DFT results

## amorphous InGaZnO4, In atom (bonded to 5 O; 3.42 Å from the defect) at an O vacancy holding one H (charge -1; as H on metal; the missing O was bonded to 1 In, 1 Ga and 1 Zn; nearest metals In at 1.9 Å, Ga at 2.1 Å, Zn at 2.1 Å, Ga at 2.8 Å and Ga at 3.2 Å)
r2SCAN results
remark: not checked against measurements; a learned potential made the glass; it may ionize in a larger cell; metals trap two of the electrons, and in HSE06 such forms are almost never as stable as charge +1; without the cell's charged background, about 0.2 eV higher per unit of positive charge; with the core hole its sign may differ
initial-state contribution to the In 1s binding energy shift from the average over In atoms in the defect-free film: -0.09 eV
defect-induced initial-state shift in the In 1s binding energy of the same atom: -0.20 eV